Simulation summary

* MgLaIrGe2 (I-4m2), +2.4% uniaxial strain along [001]: r2SCAN meta-GGA volume 19.9 Å³ per atom